{"formula": "Te2O3ClF", "sg": "P1, #1", "xc": "SevenNet-0+D3(BJ) (machine-learned potential)", "volume [A^3/atom]": 17.0}
{"formula": "InGa3AlSb5 (010)", "sg": "Cm, #8", "case": "4.4 Å film", "xc": "DFT (r2SCAN)", "valence band maximum below the vacuum level [eV]": 5.11}
{"formula": "Mg6SSe5", "sg": "P31m, #157", "xc": "SevenNet-0 (machine-learned potential)", "elastic tensor component C44 [GPa]": 16.07, "maximum zone-centre vibrational frequency of the computational cell [cm^-1]": 297.0, "Poisson's ratio νH in the Hill approximation": 0.333, "longitudinal sound speed in the polycrystalline material [km/s]": 4.831, "isotropic aggregate VS [km/s]": 2.420, "Debye temperature from elastic wave velocities [K]": 271.6}
{"formula": "Fe5Ir4", "sg": "I4/mmm", "case": "(100) surface, 7.8 Å film", "xc": "optPBE-vdW", "DOS near EF (about ±0.2 eV) [states/eV per atom]": 1.563, "spin polarization around the Fermi energy [%]": -17.93, "largest on-site spin moment [μB]": 2.937}
{"formula": "Ti4Ta3NbC8", "sg": "P-1, #2", "case": "S_C center (site 4 of 4), 1 in 16", "xc": "hybrid DFT (HSE06)", "DOS near EF (about ±0.4 eV) [states/eV per atom]": 0.261}
{"formula": "Mg6PtAg2 (10-10)", "sg": "P-3m1, #164", "case": "4.1 Å film", "xc": "hybrid DFT (HSE06)", "remark": "doubtful", "E_vac − EF [eV]": 3.37}
{"formula": "AgAl3 (100)", "sg": "Pmmn, #59", "case": "5.8 Å film", "xc": "DFT-PBEsol", "remark": "doubtful", "E_vac − EF [eV]": 4.18}
{"formula": "Pd2NiGe4 (10-11)", "sg": "R-3m, #166", "case": "9.9 Å film", "xc": "hybrid DFT (HSE06)", "calculated energy band gap [eV]": 0.00}
{"formula": "InGeS3", "sg": "C2/m", "case": "sheet, 2 layers", "xc": "r2SCAN+D3(BJ)-ATM", "calculated direct band gap [eV]": 1.321}
{"formula": "BaAgSbSe3 (010)", "sg": "P2_1/m, #11", "case": "6.3 Å film", "xc": "DFT-PBEsol", "surface energy γ [J/m2]": 0.51}
{"formula": "Cr23C6", "sg": "Fm-3m, #225", "case": "N_C center, 1 in 6", "xc": "DFT-PBEsol", "DOS near EF (about ±0.4 eV) [states/eV per atom]": 0.848}
{"formula": "Pb5S2Te3", "sg": "R-3m, #166", "case": "Al_Pb center (site 1 of 3), 1 in 20", "xc": "hybrid DFT (HSE06)", "calculated largest Eg near the Fermi energy [eV]": 0.749, "calculated occupied-unoccupied gap [eV]": 0.000}
{"formula": "Sc5AuAl4 (101)", "sg": "P4/mmm, #123", "case": "9.9 Å film", "xc": "r2SCAN+SOC", "remark": "doubtful: it includes the strain energy of another functional's geometry", "surface energy γ [J/m2]": 1.59}
{"formula": "Hf2CoNiSi2", "sg": "R3m", "xc": "PBEsol+DMFT", "maximum PM-phase persistent d-shell moment [μB]": 0.313, "largest instantaneous d-electron local moment [μB]": 1.390}
{"formula": "SrV3O8", "sg": "C2/m", "case": "(100) surface, 4.3 Å film", "xc": "hybrid DFT (HSE06)", "remark": "doubtful: it includes the strain energy of another functional's geometry", "surface energy γ [J/m2]": 1.64}
{"formula": "Ta2CuAl5", "sg": "P4/mmm, #123", "case": "Zn_Cu center, 1 in 4", "xc": "r2SCAN+rVV10", "DOS near EF (about ±0.4 eV) [states/eV per atom]": 0.438}
{"formula": "Hf5In3", "sg": "P6_3/mcm, #193", "case": "Zr_Hf center (8-fold site), 1 in 20", "xc": "DFT-PBEsol", "energy of substitution [eV]": -0.19}
{"formula": "Ir3Ni5", "sg": "Cmmm, #65", "xc": "vdW-DF-C09", "DOS near EF (about ±0.4 eV) [states/eV per atom]": 1.553}
{"formula": "Mn2Ir2Co2GaSi", "sg": "P-4m2, #115", "xc": "r2SCAN+rVV10", "DOS near EF (about ±0.4 eV) [states/eV per atom]": 0.375, "spin polarization around the Fermi energy [%]": 59.89, "largest on-site spin moment [μB]": 3.498}
{"formula": "ZrIr2In", "sg": "I4/mmm, #139", "case": "Al_In center, 1 in 8", "xc": "hybrid DFT (HSE06)", "energy of substitution [eV]": -1.17}
{"formula": "TiVB2", "sg": "Pm, #6", "xc": "DFT (LDA)", "calculated energy band gap [eV]": 0.00}
{"formula": "Pb5Se4Te", "sg": "I4/mmm", "case": "(001) surface, 15.4 Å film", "xc": "BEEF-vdW", "conduction band minimum below the vacuum level [eV]": 4.06}
{"formula": "Ta5Mo", "sg": "C2/m", "case": "(100) surface, 14.7 Å film", "xc": "DFT (r2SCAN)", "surface energy γ [J/m2]": 2.74}
{"formula": "BiAlO3 (001)", "sg": "Pcca, #54", "case": "9.8 Å film", "xc": "SOGGA", "valence band maximum below the vacuum level [eV]": 5.17}
{"formula": "Rb2NiCl5", "sg": "I4mm", "case": "(100) surface, 10.5 Å film", "xc": "HISS", "conduction band minimum below the vacuum level [eV]": 6.11}
{"formula": "dicobalt triselenide", "sg": "R-3c, #167", "xc": "PBEsol+DMFT", "maximum PM-phase persistent d-shell moment [μB]": 0.134, "largest instantaneous d-electron local moment [μB]": 1.362, "QP mass enhancement": 1.303}
{"formula": "Ru2IrO6", "case": "thin (0001)-oriented layer, about 8 Å thick ({111} on the underlying cubic axes), with Se for the outermost O", "xc": "DFT (LDA)", "calculated energy band gap [eV]": 0.00}
{"formula": "LiIrF6", "sg": "R-3, #148", "case": "Ca_Li center, 1 in 4", "xc": "DFT (r2SCAN)", "remark": "doubtful", "length of lattice vector a [Å]": 5.068}
{"formula": "CsRbAuP", "sg": "P2_1/m, #11", "case": "V_Rb^× center, 32-atom cell", "xc": "hybrid DFT (HSE06)", "calculated largest Eg near the Fermi energy [eV]": 1.225, "calculated occupied-unoccupied gap [eV]": 0.000, "largest on-site spin moment [μB]": 0.137}
{"formula": "HfAuIn", "sg": "Cmcm, #63", "case": "Cu_Au center, 1 in 10", "xc": "hybrid DFT (HSE06)", "remark": "doubtful: it includes the strain energy of another functional's geometry", "energy of substitution [eV]": 0.82}
{"formula": "CuP3O8", "sg": "C2/m, #12", "xc": "hybrid DFT (HSE06)", "volume [A^3/atom]": 12.9}
{"formula": "MgPt2Zn2Ga2", "sg": "R-3m", "case": "neutral H interstitial, 28-atom cell", "xc": "r2SCAN-L", "DOS near EF (about ±0.4 eV) [states/eV per atom]": 0.274}